Computed values

MoTe2 (molybdenum ditelluride), 2D form, +3% uniaxial strain in its plane, at right angles to a shortest lattice vector
functional: PW91
E_vac − E_CBM: 3.83 eV

SnSSe, 2D form
functional: DFT (r2SCAN)
remark: doubtful
E_vac − E_CBM: 4.97 eV

NbReS4, 2D form
functional: DFT (LDA)
E_vac − E_CBM: 4.75 eV

PbMnCl2I2, 2D form
functional: DFT (PBEsol)
E_vac − E_CBM: 4.06 eV